{"formula": "Bi2O2Te", "sg": "I4/mmm", "xc": "r2SCAN+rVV10", "crystal density [g/cm3]": 9.58, "energy relative to the most stable decomposition products [meV/atom]": -32, "crystal binding energy relative to isolated atoms [eV/atom]": 3.68}